DFT results

Compound; Space group; System; Theory; Remark; Result
CoMnTi; Imma, #74; -; r2SCAN + spin-orbit coupling; -; "magneto-crystalline anisotropy energy density K_MCA 0.28 MJ/m³; MAE 0.035 meV per magnetic atom; anisotropy field 0.80 T; magnetic hardness parameter 0.68; theoretical limit of the magnetic energy product (BH)_max 152 kJ/m³"
Sn2Ag3Ge3P6; I-43m, #217; H_i; HSE; -; "transition level ε(1+/1-) measured from the VBM 0.23 eV; transition level ε(1+/1-) measured down from the CBM 0.27 eV"
PtNi15Ge4; P4/mmm, #123; -; r2SCAN + spin-orbit coupling; -; orbital magnetic moment of platinum with spins along c 0.140 Bohr magnetons
BiZn2Au2; I4/mmm, #139; recoil-free γ-ray resonance absorption by gold-197; r²SCAN; -; "gold quadrupole splitting Δ -1.89 mm/s; electric field gradient Vzz at Au -17.8 ×10²¹ V/m²; electric field gradient asymmetry η at the gold nucleus 0.00"
CaCuScTe3; P21/m; holes; HSE06 + spin-orbit coupling; -; thermoelectric power at 300 K and a carrier density of 1e+21 cm⁻³ 19 μV K⁻¹
KMnOsO6; P312; 189Os Mössbauer spectrum; r²SCAN; -; "Os quadrupole interaction eQV_zz -20.66 mm/s; electric field gradient Vzz at Os -29.0 ×10²¹ V/m²; electric field gradient asymmetry η at the osmium nucleus 0.26"
Ga9Fe2Sr; P6/mmm, #191; -; r²SCAN; -; "Néel temperature TN 154 K; mean-field ordering temperature 289 K; Curie-Weiss temperature θCW -46 K; total magnon bandwidth W_mag 265 meV; maximum magnon propagation speed 100 km s⁻¹"
barium indium niobate; Fm-3m, #225; In_Nb, at the allowed chemical potentials that minimize its formation energy; r2SCAN with HSE06 band edges; further charges may be stable; formation energy (EF = Eg/2) -0.70 eV
ScMg4Zr2; I4/mmm; -; r²SCAN; -; number of electrons per f.u. not assigned to any atom 0.12
PdV6Ge; Pm-3, #200; -; r²SCAN; -; Curie-Weiss temperature θCW 237 K
AlIr2Co2Hf2Mg; P-4m2, #115; -; r²SCAN; -; "electric field gradient Vzz at Ir 5.12 ×10²¹ V/m²; electric field gradient asymmetry η at the iridium nucleus 0.72; magnitude of e²qQ/h at the Ir site 101 MHz; highest-frequency Ir NQR line 54.7 MHz"
W6PCl17; C2, #5; -; r2SCAN+U+rVV10; -; "square root of the a-axis mean-square displacement of Cl at 298 K 0.136 angstrom; u_rms(Cl) along b at 298 K 0.144 angstrom; u_rms,∥c(Cl, 298 K) 0.136 angstrom"